First-principles data

rhombohedral La2CoSi (R3m), (11-20)-oriented surface, 6.1 Å film by HISS => work function 2.74 eV